DFT (LDA) gives Bi3InS6 in #160 a hole eff. mass (directional harmonic avg.) of 0.321 m0.

AM05 gives Zn5Hg3S8 in #156 a hole eff. mass (directional harmonic avg.) of 0.341 m0.

DFT (r2SCAN) predicts that Rb2Hg2TeSe in #12 (remark: doubtful) has a hole eff. mass (directional harmonic avg.) of 1.608 m0.

rVV10 gives Ir4Se3SF4 in #160 a hole eff. mass (directional harmonic avg.) of 0.783 m0, a Hill-averaged shear modulus G_H of 22.74 GPa, a polycrystalline Young's modulus (Hill) of 60.17 GPa, an elastic stiffness coefficient c11 of 154.8 GPa, an elastic stiffness coefficient c12 of 58.57 GPa and an elastic stiffness coefficient c13 of 28.82 GPa.

optB88-vdW predicts that Sr2LaSbO6 in #12 has a hole eff. mass (directional harmonic avg.) of 1.902 m0.

vdW-DF3-opt1 predicts that HfSeH2 in R-3m has a hole eff. mass (directional harmonic avg.) of 0.537 m0.

DFT-PBEsol gives Cd2Zn3SeTe4 in #160 a hole eff. mass (directional harmonic avg.) of 0.212 m0, a Hill-averaged shear modulus G_H of 19.54 GPa, a polycrystalline Young's modulus (Hill) of 51.64 GPa, an elastic stiffness coefficient c11 of 78.20 GPa and an elastic stiffness coefficient c12 of 34.13 GPa.

LDA (VWN) predicts that BaLi2Te2 in #139 has a hole eff. mass (directional harmonic avg.) of 0.463 m0.

SCAN predicts that MgGeSe2 in P-3m1 has a hole eff. mass (directional harmonic avg.) of 0.778 m0.

optB88-vdW gives Bi2SnSe5 in #1 (remark: doubtful) a hole eff. mass (directional harmonic avg.) of 0.599 m0.

DFT-PBEsol gives HgTl2PbCl4 in #12 a hole eff. mass (directional harmonic avg.) of 0.492 m0, a Hill-averaged shear modulus G_H of 7.37 GPa, a polycrystalline Young's modulus (Hill) of 19.59 GPa, a Poisson's ratio (Voigt–Reuss–Hill average) of 0.330 and a longitudinal sound velocity v_l (polycrystalline) of 2.074 km s⁻¹.

DFT (LDA) predicts that SrZnSbH in #156 has a hole eff. mass (directional harmonic avg.) of 0.439 m0.

HLE17 predicts that Mg3GeC2N6 in #12 has a hole eff. mass (directional harmonic avg.) of 1.270 m0.

DFT (LDA) predicts that InGa3BP5 in #160 (remark: doubtful: the gap is so narrow that the bands may be inverted) has a hole eff. mass (directional harmonic avg.) of 0.244 m0.

DFT (r2SCAN) gives In2AlGaSbAs3 in #8 (remark: doubtful: the gap is so narrow that the bands may be inverted) a hole eff. mass (directional harmonic avg.) of 0.063 m0.

TASK predicts that Pb4SnS3Se2 in #44 (remark: doubtful) has a hole eff. mass (directional harmonic avg.) of 0.159 m0.